Compound	Symmetry	System	Method	Density of states within about 0.4 eV of the Fermi level [states/eV per atom]
intermetallic Hf<sub>2</sub>PdNi<sub>3</sub>Al<sub>2</sub>	P-4m2, no. 115	neutral Pd-on-Ni antisite defect (site 1 of 3), 32-atom cell	r2SCAN+rVV10	0.593